Computed values

## Zr$_{3}$Si (P4$_{2}$/n)
r2SCAN results
cell volume per atom: 20.7 Å3/atom